DFT results

When atomic C on the stepped Ir(211) surface (1.4 C atoms/nm², most stable site) is calculated with rev-vdW-DF2, the largest displacement of a host atom is 0.18 Å and the strain energy of the host lattice is 0.43 eV. When the saddle point for C migration into the Mo(110) surface (1.8 C atoms/nm², between its most stable site on the surface and that up to 2.15 Å deep) is calculated with rev-vdW-DF2, the largest displacement of a host atom is 0.44 Å and the strain energy of the host lattice is 1.32 eV. We ran rev-vdW-DF2 on atomic H on the Si-terminated C54-TiSi2(111) surface (axes a < b < c, the most weakly bound atom of an adsorbed layer of 10.3 H atoms/nm² (7 per cell), with the others left on the surface, most stable site) (remark: the clean surface is partly reconstructed; the layer reconstructs the surface, and other reconstructions may be lower) and found that its largest displacement of a host atom (in the cell, from all its H atoms together) is 1.25 Å and its strain energy of the host lattice (in the cell, from all its H atoms together) is 1.39 eV. We ran rev-vdW-DF2 on subsurface interstitial H under the Al-terminated θ-CuAl2(001) surface (the most weakly bound atom of an adsorbed layer of 9.6 H atoms/nm² (7 per cell), with the others left on the surface, most stable site 2.15 to 5 Å deep) and found that its largest displacement of a host atom (in the cell, from all its H atoms together) is 0.68 Å and its strain energy of the host lattice (in the cell, from all its H atoms together) is 1.30 eV. We ran rev-vdW-DF2 on the transition state for diffusion of H into the Rh(111) surface (the most weakly bound atom of an adsorbed layer of 10.6 H atoms/nm² (6 per cell), with the others left on the surface, between its most stable site on the surface and that up to 2.15 Å deep) and found that its largest displacement of a host atom (in the cell, from all its H atoms together) is 0.14 Å and its strain energy of the host lattice (in the cell, from all its H atoms together) is 0.28 eV. We ran rev-vdW-DF2 on subsurface interstitial O under the Ru/Si-terminated CsCl-type RuSi(110) surface (the most weakly bound atom of an adsorbed layer of 5.5 O atoms/nm² (4 per cell), with the others left on the surface, most stable site 2.15 to 4.3 Å deep) (remark: the layer reconstructs the surface, and other reconstructions may be lower) and found that its largest displacement of a host atom (in the cell, from all its O atoms together) is 0.85 Å and its strain energy of the host lattice (in the cell, from all its O atoms together) is 3.71 eV. When S* on Ni/Si-terminated NiSi(111) (axes b < a < c, 1.3 S atoms/nm², most stable site) is calculated with rev-vdW-DF2, the largest displacement of a host atom is 0.59 Å and the strain energy of the host lattice is 0.43 eV. When N at a subsurface interstitial site of Si-terminated tetragonal MoSi2(112) (1.2 N atoms/nm², most stable site 2.15 to 4.3 Å deep) is calculated with rev-vdW-DF2, the largest displacement of a host atom is 0.49 Å and the strain energy of the host lattice is 1.35 eV. We ran rev-vdW-DF2 on subsurface C_i beneath Al/Sc-terminated Al3Sc(111) (1.1 C atoms/nm², most stable site 2.15 to 4.3 Å deep) (remark: run without spin, though it may be magnetic) and found that its largest displacement of a host atom is 0.20 Å and its strain energy of the host lattice is 0.19 eV. When atomic O on the Cu(111) surface (2.0 O atoms/nm², most stable site) is calculated with rev-vdW-DF2, the largest displacement of a host atom is 0.13 Å and the strain energy of the host lattice is 0.13 eV. We ran rev-vdW-DF2 on subsurface interstitial H under the Al/Ni-terminated NiAl(110) surface (1.4 H atoms/nm², most stable site up to 2.15 Å deep) and found that its largest displacement of a host atom is 0.16 Å and its strain energy of the host lattice is 0.18 eV. We ran rev-vdW-DF2 on the saddle point for C migration into the Pd(111) surface (1.7 C atoms/nm², between its most stable site up to 2.15 Å deep and that 2.15 to 4.3 Å deep) and found that its largest displacement of a host atom is 0.23 Å and its strain energy of the host lattice is 0.71 eV. We ran rev-vdW-DF2 on atomic C on the Si-terminated tetragonal WSi2(112) surface (1.2 C atoms/nm², most stable site) and found that its largest displacement of a host atom is 0.30 Å and its strain energy of the host lattice is 0.40 eV. When the transition state for O diffusion into Al-terminated Al3Ti(110) (the most weakly bound atom of an adsorbed layer of 5.7 O atoms/nm² (4 per cell), with the others left on the surface, between its most stable site on the surface and that up to 2.15 Å deep) is calculated with rev-vdW-DF2 (remark: the saddle leads to a state with another adatom moved), the largest displacement of a host atom (in the cell, from all its O atoms together) is 0.60 Å and the strain energy of the host lattice (in the cell, from all its O atoms together) is 1.25 eV. We ran rev-vdW-DF2 on subsurface O_i beneath Al/Co-terminated CoAl(110) (the most weakly bound atom of an adsorbed layer of 10.3 O atoms/nm² (7 per cell), with the others left on the surface, most stable site up to 2.15 Å deep) (remark: metastable, as a structure with another adatom moved lies lower) and found that its largest displacement of a host atom (in the cell, from all its O atoms together) is 1.13 Å and its strain energy of the host lattice (in the cell, from all its O atoms together) is 3.90 eV. When subsurface interstitial H under the Ru(10-10) surface (1.4 H atoms/nm², most stable site up to 2.15 Å deep) is calculated with rev-vdW-DF2, the largest displacement of a host atom is 0.08 Å and the strain energy of the host lattice is 0.15 eV. When the transition state for diffusion of C into the Si-terminated NiSi2(111) surface (2.0 C atoms/nm², between its most stable site up to 2.58 Å deep and that 2.58 to 5.16 Å deep) is calculated with rev-vdW-DF2, the largest displacement of a host atom is 0.54 Å and the strain energy of the host lattice is 1.99 eV. When the transition state for O diffusion into Si-terminated NbSi2(10-12) (the most weakly bound atom of an adsorbed layer of 4.9 O atoms/nm² (5 per cell), with the others left on the surface, between its most stable site up to 2.15 Å deep and that 2.15 to 4.3 Å deep) is calculated with rev-vdW-DF2, the largest displacement of a host atom (in the cell, from all its O atoms together) is 0.95 Å and the strain energy of the host lattice (in the cell, from all its O atoms together) is 3.24 eV. When interstitial oxygen just below the aluminum-terminated (110) surface of Al3Ta (the most weakly bound atom of an adsorbed layer of 4.3 O atoms/nm² (3 per cell), with the others left on the surface, most stable site up to 2.15 Å deep) is calculated with rev-vdW-DF2, the largest displacement of a host atom (in the cell, from all its O atoms together) is 0.66 Å and the strain energy of the host lattice (in the cell, from all its O atoms together) is 1.09 eV. When subsurface O_i beneath Al/Ir-terminated IrAl(110) (2.0 O atoms/nm², most stable site 2.15 to 4.3 Å deep) is calculated with rev-vdW-DF2 (remark: a whole plane shifted sideways, so it may depend on the slab's size), the largest displacement of a host atom is 0.62 Å and the strain energy of the host lattice is 2.05 eV. When F* on W(110) (the most weakly bound atom of an adsorbed layer of 5.3 F atoms/nm² (3 per cell), with the others left on the surface, most stable site) is calculated with rev-vdW-DF2, the largest displacement of a host atom (in the cell, from all its F atoms together) is 0.11 Å and the strain energy of the host lattice (in the cell, from all its F atoms together) is 0.40 eV. When the saddle point for C migration into the Nb(110) surface (1.6 C atoms/nm², between its most stable site on the surface and that up to 2.15 Å deep) is calculated with rev-vdW-DF2, the largest displacement of a host atom is 0.38 Å and the strain energy of the host lattice is 0.71 eV. When the saddle point for N migration into the Pt(111) surface (2.1 N atoms/nm², between its most stable site on the surface and that up to 2.15 Å deep) is calculated with rev-vdW-DF2, the largest displacement of a host atom is 0.36 Å and the strain energy of the host lattice is 1.09 eV. We ran rev-vdW-DF2 on interstitial fluorine just below the silicon-terminated (111) surface of CoSi2 (2.0 F atoms/nm², most stable site 2.58 to 5.16 Å deep) and found that its largest displacement of a host atom is 0.60 Å and its strain energy of the host lattice is 2.53 eV.